Computed values

Formula; Symmetry; Theory; Remark; Fermi surface area (both spin channels included) [Å⁻²]; Average Fermi velocity [×10⁵ m/s]; g(E_F), electronic density of states per atom at the Fermi level [states/(eV atom)]
B20 RhSi; P213; HSE06 hybrid DFT; not checked against measurements; 3.27; 3.71; 0.0988